CaNb2C3 (C2/m) / r2SCAN / formation energy -0.28 eV per atom
KY2SbTe2 (P-3m1) / r2SCAN+rVV10 / formation energy -1.57 eV per atom
ThCu4Cd (F-43m) / r2SCAN / formation energy -0.17 eV per atom
Mg2Sc2Zr6C3N7 (Cmmm) / LDA / formation energy -1.63 eV per atom
Ac2CoHfO6 (P21/c) / r2SCAN+U / formation energy -3.35 eV per atom
Cs2Cu2ThS4 (Pnnm) / HSE06 / formation energy -1.36 eV per atom
AgZr6C3S6 (P-31m) / r2SCAN / formation energy -1.31 eV per atom
ZnGaOF3 (Pmn21) / r2SCAN+rVV10 / formation energy -2.55 eV per atom
Ba4Nb6O13 (I4/mmm) / r2SCAN / formation energy -2.88 eV per atom
K15In7Ir8O30 (C2/m) / r2SCAN / formation energy -1.44 eV per atom
RhIrIn6 (Cmmm) / r2SCAN / formation energy -0.33 eV per atom
NaTl4In5Se10 (I4/m) / r2SCAN+rVV10 / formation energy -0.72 eV per atom
La3Ge2C12 (P-3m1), no spin / r2SCAN+D4 / formation energy -0.28 eV per atom
Ga2O3 (P-3), no spin / r2SCAN+rVV10 / formation energy -2.02 eV per atom [experiment: Ga2O3 (C2/m): formation enthalpy = -1080 kJ/mol (298 K)]
Mg2FeRu3Os2Si8 (P-1) / r2SCAN+rVV10 / formation energy -0.50 eV per atom
Al8Mo11ReN24 (Amm2) / r2SCAN / formation energy -0.93 eV per atom
Li3FeO4 (I-43m) / r2SCAN+U / formation energy -1.80 eV per atom
Ba16InAl7TaSb7S40 (Cm) / HSEsol / formation energy -1.57 eV per atom
BaSr3O4 (Pm-3m) / r2SCAN / formation energy -2.88 eV per atom
CoInGa2(BO3)4 (R-3) / r2SCAN / formation energy -2.20 eV per atom
Mn8Ga2Al7Sn (P4/nmm) / r2SCAN / formation energy -0.26 eV per atom
Zn5InTe6 (P3m1) / r2SCAN / formation energy -0.52 eV per atom
LuTi5Pt5AuGe6 (R3m) / r2SCAN / formation energy -0.89 eV per atom
FePt8 (I4/mmm) / r2SCAN / formation energy -0.17 eV per atom